DFT results

Calculations on the Ti-S pair (Ti on Ru's site and S on Ru's site) in Ru in P63/mmc (96-site supercell, 3.75 Å apart, on lattice sites 4.27 Å apart, sharing 3 host neighbours) with r²SCAN (remark: this method missed its lab check on indium's pairs in Cu and Ag) yield a binding energy (positive for attraction) of -0.020 eV. With RPBE on rescaled r2SCAN geometries, we obtain for the substitutional Zn-F pair (both on Cu sites) in Cu (copper) in #225 (108-atom host supercell) (remark: the same calculation in r2SCAN missed its lab check on indium's pairs in Cu and Ag) a binding energy (most stable structure identified, positive for attraction and negative for repulsion) of 0.104 eV. With RPBE on rescaled r2SCAN geometries, we obtain for the substitutional Al-Ti pair (both on Mo sites) in Mo (molybdenum) in #229 (108-site supercell, pair separation 3.10 Å, lattice-site separation 3.15 Å, 4 common host neighbors) (remark: the same calculation in r2SCAN missed its lab check on indium's pairs in Cu and Ag) a binding energy (positive for attraction) of -0.094 eV. Calculations on the H-N interstitial pair in Al (aluminum) in #225 (supercell: 108 sites, separation: 3.36 Å, shared host neighbors: none, Al neighbors: 4 for H, 4 for N) with RPBE on rescaled r2SCAN geometries (remark: not checked against measurements) yield a binding energy (positive for attraction) of 0.027 eV.